First-principles data

At the DFT (r2SCAN) level, strontium orthovanadate (Sr₃V₂O₈) (space group C2, #5) (remark: doubtful) shows a directionally averaged hole effective mass (harmonic mean) of 2.081 m₀.